First-principles data

Compound & System & Method & Remark & ¹⁷O NMR quadrupolar coupling parameter C_Q [MHz] \\
\hline
amorphous InGaZnO4 of low density (5.53 g/cm³) & O atom (bonded to 1 In and 3 Zn at 1.92 to 2.12 Å), defect-free, quenched sample 3 & HSE06 on r²SCAN geometries & such values missed their lab check; a learned potential made the glass; the sign means little, as η is near 1 & 1.47 \\